First-principles data

Task: estimate the r²SCAN on r²SCAN+rVV10 geometries result for one triplet O2 molecule in SiOₓ glass (x = 1.75, simulated as Si40O70) (at one cell's bottleneck, in a ring of 8 Si and 8 O atoms, centred 2.3 Å from the nearest atom of the undisturbed glass, closest contact O to O 2.65 Å) (remark: not checked against measurements; the glass is a bond-switching model; the search can miss sites where the gas takes an electron or reacts).
Answer: barrier to permeation (highest point of the easiest path through the glass, relative to the free gas) 0.30 eV and barrier to diffusion (highest point of the easiest path through the glass, relative to the lowest site) 0.42 eV

Task: estimate the r²SCAN+rVV10 result for the ligand transfer F* + TiCl4 → Cl* + TiFCl3, which hands Cl to a top La atom (originally bonded to 9 F; already with 2 Cl in place of as many F) on LaF3(0001) (1.33 nm² cell) (remark: not checked against measurements; other bonds change too).
Answer: reaction energy (from the separated reactants to the separated products) -0.26 eV, reaction energy (from the separated reactants to the adsorbed products, before desorption) -1.64 eV and desorption energy of the gaseous product 1.38 eV

Task: estimate the HISS result for Ge_Hf in hafnon (HfSiO4) (M_tot = 1 μ_B at q = +1, M_tot = 0 μ_B at q = 0) (remark: such values missed their lab check).
Answer: vertical emission energy if radiative (electron capture at charge +1) 5.60 eV and vertical photoionization energy (hole release from charge +1) 2.61 eV

Q: What does rev-vdW-DF2 give for the band of the symmetric C-H stretch of CH3 bonded to Si (2 modes per cell) at the reacting site after the step SiMe2(NMe2)2 → SiMe2(NMe2)* + NMe2* on bare (0001) surface of α-Al2O3 (in-plane cell area of 1.4 nm²) (remark: not checked against measurements; other bonds also changed, which the equation doesn't show; the product may have lower forms)?
A: The infrared intensity (per cell, field normal to the surface) is 12 km/mol.

Task: estimate the PBEsol ΔSCF on r²SCAN+rVV10 geometries result for a C atom (in a molecule with no bond to the surface; bonded to 3 H and N; one of 4 alike) of intact adsorbed Hf(NEtMe)4 on (101) surface of α-cristobalite SiO2 with a single-silanol density of 4.9 nm⁻² (surface coverage 0.61 nm⁻²) (remark: not checked against measurements; at best metastable, as a reacted form is lower).
Answer: core-level C 1s binding-energy shift (relative to C bonded to 3 H and N in gaseous Hf(NEtMe)4, a mean over 4 such atoms) 0.01 eV

Q: What does r²SCAN+rVV10//rev-vdW-DF2 give for the reaction Mo(CH2CHCH2)Cp(CO)2* + O* → Mo(CH2CHCH2)Cp(CO)* + CO2* on Mo(321) (remark: the same calculation in rev-vdW-DF2 missed its lab check; an adsorbate's ring lies on the surface, and has nearly left its metal; the barrier may be too low, as DFT didn't follow the whole path)?
A: The activation barrier from the separately adsorbed reactants is 2.44 eV.

Q: What does rev-vdW-DF2//r²SCAN+rVV10 give for the reaction In (adatom) + As (top layer) → In (top layer) + As (adatom) (an adatom's exchange into the top layer) on clean Si(001)-(2×1) surface with As as the topmost atomic layer (A = 2.36 nm² per surface cell) (remark: not checked against measurements)?
A: The reaction energy is 0.86 eV.

Task: estimate the DFT-r2SCAN result for a B_Mg-Al_Mg pair in MgO (charge state +2) (remark: such values missed their lab check).
Answer: initial-state O 1s binding-energy shift from the perfect crystal (mean over 2 atoms 1.6 Å from the defect's centre) 0.46 eV, initial-state O 1s binding-energy shift from the perfect crystal (one atom 1.9 Å from the defect's centre) 2.49 eV, initial-state O 1s binding-energy shift from the perfect crystal (one atom 2.5 Å from the defect's centre) 1.08 eV, initial-state O 1s binding-energy shift from the perfect crystal (one atom 2.7 Å from the defect's centre, the lower in value of 2 sorts there) -0.17 eV, initial-state O 1s binding-energy shift from the perfect crystal (mean over 2 atoms 2.7 Å from the defect's centre, the higher in value of 2 sorts there) 2.49 eV and initial-state O 1s binding-energy shift from the perfect crystal (one atom 2.9 Å from the defect's centre) 0.94 eV

Task: estimate the DFT-PBEsol result for the band of the bend of OH bonded to Si (one mode per cell) at the reacting site after the step O-SiH2(NEt2)* + H2O → O-SiH2(OH)* + HNEt2 (earlier: SiH2(NEt2)2 binds at O-H and loses NEt2 as HNEt2) on amorphous InGaZnO4 with 6.9 OH per nm² (1.2 nm² cell) (remark: not checked against measurements; one small patch, and a learned potential made the glass; the product may have lower forms; rough, from few k-points).
Answer: infrared intensity (per cell, summed over both in-plane directions) 110 km/mol

Q: What does HSE06 ΔSCF on r²SCAN+rVV10 geometries give for a surface Zr atom (bonded to 6 O and H; 1.8 Å below the adsorbate-free surface's top heavy atom) beside intact adsorbed SiH2(NHtBu)2 on hydroxylated monoclinic ZrO2(-111), with 4.5 bridging OH per nm² (coverage 0.75 per nm²) (remark: its lab check passed, but had no case like this; its calibration, in a metal, may not carry over; a bond of the surface opens; less sure for a transition metal in a compound)?
A: The core-level Zr 3d5/2 binding energy (from the vacuum level of the adsorbate-free surface, calibrated to one measured line) is 186.18 eV.

Task: estimate the DFT-r2SCAN result for an O atom (bonded to 3 In and 1 Zn; 3.71 Å from the defect) at an O vacancy (charge +2; the missing O was bonded to 1 In and 2 Zn; nearest metals Zn at 2.0 Å, Zn at 2.1 Å, In at 2.3 Å, Zn at 3.2 Å and In at 3.6 Å) in a-In-Zn-O (cation ratio In:Zn = 5:1) (remark: not checked against measurements; a learned potential made the glass; without the cell's charged background, about 0.2 eV higher per unit of positive charge; with the core hole its sign may differ).
Answer: initial-state O 1s binding-energy shift (relative to its element's mean in the defect-free film) 0.34 eV and initial-state O 1s binding-energy shift (relative to the same atom without the defect) 0.32 eV

Task: estimate the PBEsol on rescaled r²SCAN geometries result for an isolated [100] wire in vacuum, 1.71 nm in diameter, of NbP in I4_1md, No. 109 (one 48-atom Nb24P24 unit per period, alternative magnetic configuration with atomic moments totaling 0.95 μB, the largest 0.37 μB).
Answer: relative energy per 48-atom cell (above its spin state with moments of up to 0.4 μB that sum to 1.27 μB) 0.014 eV

Task: estimate the r²SCAN+rVV10//rev-vdW-DF2 result for atomic H on CH3-precovered (8.6 nm⁻²) Al/Sc-terminated Al3Sc(111) (in-plane cell area 1.16 nm²) (remark: the same calculation in rev-vdW-DF2 missed its lab check on clean surfaces).
Answer: formation energy (against H2(g)) -0.30 eV and change in adsorption energy from the clean surface (positive if weaker) 0.20 eV

Task: estimate the transition-state theory with Eckart tunneling on PBE0-D3(BJ)//ωB97X-D3(BJ) result for the gas-phase protolysis Si(CH3)3(N(CH3)2) + CH3C(O)OH → Si(CH3)3(OC(CH3)(O)) + HN(CH3)2 (remark: the same calculation in ωB97M-V missed its lab check on rates; overstated, as the saddle lies below the reactants).
Answer: log10 of the rate constant in cm³ molecule⁻¹ s⁻¹ (100 °C, high-pressure limit) -18.5, log10 of the rate constant in cm³ molecule⁻¹ s⁻¹ (200 °C, high-pressure limit) -18.0, log10 of the rate constant in cm³ molecule⁻¹ s⁻¹ (300 °C, high-pressure limit) -17.7 and log10 of the rate constant in cm³ molecule⁻¹ s⁻¹ (400 °C, high-pressure limit) -17.5

Task: estimate the PBEsol on r²SCAN+rVV10 geometries result for a shorted capacitor of wurtzite Al0.67Sc0.33N (0001) between Mo(110) electrodes (8 cation planes thick, ordered alloy with zigzag chains of the rarer cation, bcc Mo strained to fit the film, abrupt single-domain model, with Pt in place of the metal of the electrode's first plane at its top interface, at the bottom electrode) (remark: the same calculation in r2SCAN+rVV10 missed its lab check; an electrode reconstructed; includes any change in the interface's bonding).
Answer: change in the electron barrier on polarization switching (pointing away from the electrode minus toward it) -0.26 eV

Q: What does r²SCAN+rVV10 give for one NO molecule in amorphous SiO2 with one OH group per six Si atoms (Si36O75H6 model) (at one cell's bottleneck, in a ring of 6 Si and 6 O atoms, centred 1.96 Å from the nearest atom of the undisturbed glass, closest contact N to O 2.40 Å) (remark: the glass is a bond-switching model; the search can miss sites where the gas takes an electron or reacts)?
A: The length of the hop over the barrier is 5.6 Å, the largest net move of an atom of the glass in the hop over the barrier is 0.3 Å, the barrier of that single hop from its shallower side (at coarser settings) is 0.96 eV and the barrier of that single hop from its deeper side (at coarser settings) is 1.32 eV.

Q: What does ωB97M-V//ωB97X-D3(BJ) give for the exchange reaction HfH3I(g) + SiH4(g) → HfH4(g) + SiH3I(g) (remark: not checked against measurements)?
A: The reaction enthalpy at 298 K is 125.0 kJ/mol, the Gibbs energy of reaction at 100 °C and 1 bar is 125.4 kJ/mol, the Gibbs energy of reaction at 200 °C and 1 bar is 125.4 kJ/mol, the Gibbs energy of reaction at 300 °C and 1 bar is 125.5 kJ/mol and the Gibbs energy of reaction at 400 °C and 1 bar is 125.4 kJ/mol.

Task: estimate the PBEsol on HSE06 geometries result for a H_i-Al_Hf pair in o-HfO2 in Pca2_1, No. 29 (charge +1, spin 1/2, about C1 symmetry, nucleus: O with 1 H at 0.98 Å, 1 Al at 1.94 Å and 2 Hf at 2.37 to 2.57 Å, 2.73 Å from the atom with the most spin) (remark: a lower, rearranged state exists; the electron may be partly the host's own).
Answer: isotropic ¹⁷O hyperfine coupling a -4.66 MHz, axial ¹⁷O hyperfine coupling b (A∥ = a + 2b) -4.96 MHz, quadrupole coupling eQVzz/h of ¹⁷O -4.30 MHz and net spin on the atom (in its Voronoi cell) 0.027 electrons

Q: What does HSE06-D3(BJ)//r²SCAN+rVV10 give for the etch step (*N)3SiF + HF(g) → (*N)2SiF2 + *NH (HF breaking the Si-N back bond, with a neighbouring group of the surface as the proton's relay) on a-Si3N4 with 4.3 NH2/nm² and 4.3 NH/nm² (Si center, neighbors before reaction F (1.61 Å), N (1.74 Å), N (1.74 Å) and N (1.75 Å), scission of the 1.74 Å bond, 1.16 nm² cell) (remark: r2SCAN+rVV10 missed its lab check on barriers; a higher saddle may lie on the way; its edge-sharing tetrahedra may be unusually reactive; one patch of a glass that a learned potential made; one site of one small amorphous model; the saddle covers only a later part of the step; the saddle covers only part of the step; the surface is metastable, as it has a lower form)?
A: The reverse barrier is 2.25 eV.

Q: What does HSE06//r²SCAN+rVV10 give for Cl/AlN(10-10) with 8.6 Cl atoms nm⁻² adsorbed on the originally clean surface (surface area of 0.93 nm² per cell) (remark: a rebuilt layer, which a real surface needn't reach)?
A: The shift of the vacuum level from the unmodified surface (against the potential deep in the slab) is 1.87 eV.

Q: What does HSE06 on r²SCAN geometries give for a Zn atom (bonded to 4 O; 2.35 Å from the defect) at interstitial H (charge -1; as a hydroxyl; nearest metals Zn at 2.3 Å, Zn at 2.4 Å, Zn at 2.5 Å, In at 2.9 Å and Zn at 2.9 Å) in amorphous indium gallium zinc oxide with an atomic ratio of In:Ga:Zn = 5:1:6 (remark: such values missed their lab check; a learned potential made the glass; it may ionize in a larger cell; metals trap two of the electrons, and in HSE06 such forms are almost never as stable as charge +1; includes a lasting rearrangement of the glass)?
A: The quadrupole coupling C_Q of ⁶⁷Zn is 29.4 MHz.

Task: estimate the r²SCAN ΔSCF result for a vanadium-for-La substitution in hexagonal La2O3 (charge +2, atom: O with 1 V at 1.74 Å and 3 La at 2.48 Å, 1.7 Å from the defect) (remark: such values missed their lab check).
Answer: core-level O 1s binding-energy shift (relative to the same site in the perfect crystal) 2.17 eV, core-level O 1s binding-energy shift (relative to the mean over O's sites in the perfect crystal) 2.30 eV, initial-state part of the O 1s shift (relative to the same site in the perfect crystal) 2.17 eV and final-state (screening) part of the O 1s shift (relative to the same site in the perfect crystal) 0.00 eV

Task: estimate the ωB97M-V/C-PCM//B3LYP-D4 result for the reaction of HF with Ti(OH)3–OTi(OH)3 (model compound for TiO2) that cleaves the Ti–O linkage in aqueous solution (2 extra explicit H2O, [etchant] = 1 M, incoming ligand coordinates to the metal first) (remark: this method missed its lab check; the metal has fewer neighbors than in many solids, so may react far more easily than its film; the metal may hold too few waters; ωB97M-V's barriers on metals are below measured ones; forms with a further bridge, which can be much lower, were left out).
Answer: Gibbs energy barrier at 25 °C (largest rise from the reactants or any minimum reached first) 61.8 kJ/mol and log10 of the Eyring rate per bond in s⁻¹ (25 °C, 1 mol/L of etchant) 2.0

Q: What does RPBE on r²SCAN geometries give for Li_Ag in Ag in Fm-3m, No. 225 (remark: not checked against measurements)?
A: The solution energy (against bulk Li) is -0.58 eV.